formula & symmetry & system & theory & result & observed \\
\hline
HfNiSi$_2$ & #51 & under 6 GPa pressure & BLYP & density of electronic states g(E) within roughly 0.2 eV on either side of the Fermi level 0.456 states/eV per atom & - \\
MgPbS$_2$ & #123 & - & PET-OMat-S (machine-learned potential) & VRH shear modulus G 34.45 GPa; Hill-averaged Young's modulus 86.42 GPa; elastic stiffness constant C$_{11}$ 101.5 GPa; elastic stiffness constant C$_{12}$ 54.39 GPa; elastic stiffness constant C$_{13}$ 20.08 GPa; elastic stiffness constant C$_{33}$ 135.8 GPa & - \\
AlRh & #12 & - & DFT (PBE) & calculated density 7.653 g cm⁻³; average distance from each atom to its closest neighbor 2.577 Å; length of lattice vector a 9.242 Å; b lattice parameter 2.914 Å; unit-cell parameter c 4.327 Å; interaxial angle β in the conventional cell 104.7 ° & AlRh (Pm-3m): density 8.1 g/cm³ (X-ray) \\
Mo3Sn & P63/mmc & - & SevenNet-0 (machine-learned potential) & lowest zone-center optical phonon frequency (negative if imaginary) -65.03 1/cm & - \\
TiZr$_3$O$_8$ & #21 & - & DFT (r2SCAN) & calculated smallest valence-to-conduction band gap at the same k-point 3.401 eV & - \\
rutile VO$_2$ & #136 & - & PBE+U & density of electronic states g(E) within roughly 0.2 eV on either side of the Fermi level 0.599 states/eV per atom; spin polarization around the Fermi energy 100 %; largest atomic spin magnetic moment 1.174 μ_B & - \\
Sc$_2$InGaO$_6$ & #146 & +1% (0001) biaxial strain & PW91 & total energy per atom referenced to zero strain 2.170 meV atom⁻¹; mean in-plane stress σ$_∥$ (positive = tensile) 3.309 GPa & - \\
Ag5NI2 & R-3m & - & PET-OMat-S (machine-learned potential) & lowest zone-center optical phonon frequency (negative if imaginary) -151.6 1/cm & - \\
K$_2$WCl$_6$ & #225 & +0.5% (001) biaxial strain & DFT (r2SCAN) & cell volume per atom 26.0 Å³ per atom & - \\
Tl$_2$LiBiCl$_6$ & #123 & fixed Cs$_2$LiBiCl$_6$ cell & HSE06@PBE & calculated band gap E$_g$ 2.30 eV & - \\
K$_4$CdP$_2$ & #166 & fixed K$_4$ZnP$_2$ cell & r²SCAN+D3(BJ) & calculated band gap E$_g$ 1.33 eV & - \\
L21 Co$_2$FeAl & - & - & DFT (PBE) & net spin moment 1.25 Bohr magnetons per atom & saturation moment per atom 1.24 μB (bulk) \\
zincite (ZnO) & - & (0001) biaxial strain, ε$_∥$ = +3%, ε$_⊥$ = 0 & B3LYP & calculated band gap E$_g$ 2.77 eV & unstrained ZnO (hexagonal, P63mc): band gap 3.3 eV \\
L10 NiCu & P4/mmm & -1.6% biaxial strain in the (001) plane & DFT (PBE) & avg. Fermi velocity v$_F$ 3.094 10⁵ m/s & - \\
Au3Mg2 & P-3m1 & - & DFT (PBEsol) & density of electronic states g(E) within roughly 0.2 eV on either side of the Fermi level 0.344 states/eV per atom & - \\
AuCd & #194 & fixed AuSn cell & PBE+D3(BJ) & calculated band gap E$_g$ 0.00 eV & - \\